compound  space group  functional  formation energy per atom [eV/atom]
NbWO$_{5}$  #38  WC  -2.44
Mg$_{2}$Zn$_{2}$STe$_{3}$  #8  DFT-PBEsol  -0.69